## ferroelectric orthorhombic HfO<sub>2</sub>, C atom occupying an O lattice site (CO), O site surrounded by 4 Hf atoms averaging 2.18 Å away, m<sub>tot</sub>(q = +6) = 0 μB, m<sub>tot</sub>(q = +5) = 1 μB, q = +6 not in its ground-state configuration
r2SCAN + one-dimensional multiphonon theory with HSE06 coupling results
remark: it has rearranged away from the named sites; one charge is never the lowest (negative U); an unsure charge correction; the carrier changes its orbital on the way; a lower structure may be missing; from an extrapolated curve; the repulsion is overstated; such values missed their lab check badly, and real capture can be far faster
direct multiphonon capture cross-section at 300 K (hole capture at charge +5): 2.8e-24 cm²

## sphalerite-type CdTe, Ru atom occupying a Cd lattice site (RuCd), overall spin moment 4 μB when the defect charge is 0, 3 μB when it is -1
HSE06 + one-dimensional multiphonon theory results
remark: depends on where the coupling is taken; such values missed their lab check badly, and real capture can be far faster
direct multiphonon capture cross-section at 300 K (electron capture at charge 0): 3.8e-20 cm²
direct multiphonon capture cross-section at 150 K (electron capture at charge 0): 4.6e-21 cm²
direct multiphonon capture cross-section at 450 K (electron capture at charge 0): 8.8e-20 cm²
direct multiphonon capture coefficient at 300 K (electron capture at charge 0): 1.4e-12 cm³/s
activation energy of the capture cross-section near 300 K (electron capture at charge 0): 0.06 eV

## diamond-cubic Ge in Fd-3m, no. 227, substitutional Pd atom (PdGe), overall spin moment 1 μB when the defect charge is -1, 0 μB when it is -2
HSE06 + one-dimensional multiphonon theory results
remark: the spin is unsure; the carrier changes its orbital on the way; from an extrapolated curve; other routes probably dominate; such values missed their lab check badly, and real capture can be far faster
direct multiphonon capture cross-section at 300 K (hole capture at charge -2): 3.1e-20 cm²
direct multiphonon capture cross-section at 450 K (hole capture at charge -2): 2.8e-18 cm²
direct multiphonon capture coefficient at 300 K (hole capture at charge -2): 5.8e-13 cm³/s
activation energy of the capture cross-section near 300 K (hole capture at charge -2): 0.33 eV

## sapphire (Al<sub>2</sub>O<sub>3</sub>), Mg–H complex (Mg<sub>Al</sub>–H<sub>i</sub>), total spin moment of 1 μB in the +1 charge state and 0 μB in the 0 charge state, with a metastable structure in the +1 charge state
HSE06 + one-dimensional multiphonon theory results
remark: one charge is never the lowest (negative U); from an extrapolated curve; such values missed their lab check badly, and real capture can be far faster
direct multiphonon capture cross-section at 300 K (hole capture at charge 0): 5e-18 cm²
direct multiphonon capture cross-section at 150 K (hole capture at charge 0): 1.5e-18 cm²
direct multiphonon capture cross-section at 450 K (hole capture at charge 0): 1.5e-17 cm²
direct multiphonon capture coefficient at 300 K (hole capture at charge 0): 4e-11 cm³/s
activation energy of the capture cross-section near 300 K (hole capture at charge 0): 0.07 eV

## ZnGaInO<sub>4</sub> in P2/m, no. 10, Li–F complex (Li<sub>Zn</sub>–F<sub>i</sub>), cation-ordered structure, total magnetic moment 4 μB for q = +2 and 3 μB for q = +1
DD-r2SCAN + one-dimensional multiphonon theory with HSE06 coupling results
remark: the same atoms are lower as another defect; from an extrapolated curve; other routes probably dominate; such values missed their lab check badly, and real capture can be far faster
direct multiphonon capture cross-section at 300 K (electron capture at charge +2): 1.6e-22 cm²

## HfZrO4 in Pc, Al on Zr's site next to interstitial H, net spin 1 μB at charge -1 and 0 μB at charge -2, in a metastable form at charge -1
HSE06 + one-dimensional multiphonon theory results
remark: one charge is never the lowest (negative U); the host also self-traps holes; near or past the s-wave limit, so it only shows fast capture; depends on where the coupling is taken; such values missed their lab check badly, and real capture can be far faster
direct multiphonon capture cross-section at 300 K (hole capture at charge -2): 1e-13 cm²
direct multiphonon capture cross-section at 150 K (hole capture at charge -2): 1.1e-13 cm²
direct multiphonon capture cross-section at 450 K (hole capture at charge -2): 1.1e-13 cm²
direct multiphonon capture coefficient at 300 K (hole capture at charge -2): 7.4e-07 cm³/s
activation energy of the capture cross-section near 300 K (hole capture at charge -2): 0.00 eV

## zinc-blende GaAs in F-43m, no. 216, Te–vacancy complex (TeAs–VGa), overall spin moment 2 μB when the defect charge is 0, 1 μB when it is -1
DD-r2SCAN + one-dimensional multiphonon theory with HSE06 coupling results
remark: from an extrapolated curve; such values missed their lab check badly, and real capture can be far faster
direct multiphonon capture cross-section at 300 K (hole capture at charge -1): 1.4e-14 cm²

## wurtzite ZnO in P6<sub>3</sub>mc, no. 186, Pt atom occupying a Zn lattice site (PtZn), overall spin moment 2 μB when the defect charge is +2, 1 μB when it is +1
DD-r2SCAN + one-dimensional multiphonon theory with HSE06 coupling results
remark: the spin is unsure; the carrier changes its orbital on the way; such values missed their lab check badly, and real capture can be far faster
direct multiphonon capture cross-section at 300 K (hole capture at charge +1): 1.4e-17 cm²

## monoclinic ZrO<sub>2</sub>, Pd atom occupying a Zr lattice site (PdZr), overall spin moment 0 μB when the defect charge is 0, 1 μB when it is -1
r2SCAN + one-dimensional multiphonon theory with HSE06 coupling results
remark: from an extrapolated curve; such values missed their lab check badly, and real capture can be far faster
direct multiphonon capture cross-section at 300 K (electron capture at charge 0): 7.7e-19 cm²

## monoclinic Ga<sub>2</sub>O<sub>3</sub>, vanadium atom occupying a Ga lattice site, Ga site surrounded by 6 O atoms averaging 2.00 Å away, m<sub>tot</sub>(q = +2) = 0 μB, m<sub>tot</sub>(q = +1) = 1 μB, q = +2 not in its ground-state configuration
r2SCAN + one-dimensional multiphonon theory with HSE06 coupling results
remark: the host also self-traps holes; other routes probably dominate; the repulsion is overstated; such values missed their lab check badly, and real capture can be far faster
direct multiphonon capture cross-section at 300 K (hole capture at charge +1): 4.3e-22 cm²

## cassiterite (SnO<sub>2</sub>), Au atom occupying a Sn lattice site (AuSn), overall spin moment 1 μB when the defect charge is 0, 2 μB when it is -1
r2SCAN + one-dimensional multiphonon theory with HSE06 coupling results
remark: the spin is unsure; one charge would lose its carrier to a band; depends on where the coupling is taken; such values missed their lab check badly, and real capture can be far faster
direct multiphonon capture cross-section at 300 K (electron capture at charge 0): 3.1e-20 cm²

## beta-Si<sub>3</sub>N<sub>4</sub> in P6<sub>3</sub>/m, no. 176, B–O complex (BSi–ON), N site surrounded by 3 Si atoms averaging 1.74 Å away, m<sub>tot</sub>(q = -1) = 1 μB, m<sub>tot</sub>(q = -2) = 0 μB, q = -2 not in its ground-state configuration
r2SCAN + one-dimensional multiphonon theory with HSE06 coupling results
remark: one charge is never the lowest (negative U); the pair isn't bound at some charges; such values missed their lab check badly, and real capture can be far faster
direct multiphonon capture cross-section at 300 K (electron capture at charge -1): 7.9e-21 cm²

## alpha-quartz SiO2 in P3221, F on O's site next to interstitial H, net spin 1 μB at charge +1 and 0 μB at charge 0
HSE06 + one-dimensional multiphonon theory results
remark: one charge is never the lowest (negative U); one vibration describes it poorly; from an extrapolated curve; other routes probably dominate; such values missed their lab check badly, and real capture can be far faster
direct multiphonon capture cross-section at 300 K (hole capture at charge 0): 2.8e-17 cm²
direct multiphonon capture cross-section at 150 K (hole capture at charge 0): 1.6e-17 cm²
direct multiphonon capture cross-section at 450 K (hole capture at charge 0): 4.8e-17 cm²
direct multiphonon capture coefficient at 300 K (hole capture at charge 0): 1.6e-10 cm³/s
activation energy of the capture cross-section near 300 K (hole capture at charge 0): 0.03 eV

## 4H-SiC in P63mc, Ge on Si's site next to a vacancy of Si, on the hexagonal site of Si and the hexagonal site of Si, net spin 2 μB at charge 0 and 3 μB at charge -1, in a metastable form at charge 0
r2SCAN + one-dimensional multiphonon theory with HSE06 coupling results
remark: the same atoms are lower as another defect; may be a broken-symmetry spin state; the pair isn't bound at some charges; other routes probably dominate; such values missed their lab check badly, and real capture can be far faster
direct multiphonon capture cross-section at 300 K (hole capture at charge -1): 1.1e-16 cm²

## rutile TiO2 in P42/mnm, Os on Ti's site, net spin 2 μB at charge +2 and 3 μB at charge +1
r2SCAN + one-dimensional multiphonon theory with HSE06 coupling results
remark: depends on the cell's size; the host also self-traps holes; from an extrapolated curve; depends on where the coupling is taken; such values missed their lab check badly, and real capture can be far faster
direct multiphonon capture cross-section at 300 K (hole capture at charge +1): 2.4e-17 cm²

## rutile GeO2 in P42/mnm, vacancy of Ge, net spin 2 μB at charge -2 and 1 μB at charge -3
DD-r2SCAN + one-dimensional multiphonon theory with HSE06 coupling results
remark: the carrier changes its orbital on the way; from an extrapolated curve; other routes probably dominate; such values missed their lab check badly, and real capture can be far faster
direct multiphonon capture cross-section at 300 K (hole capture at charge -3): 4.4e-16 cm²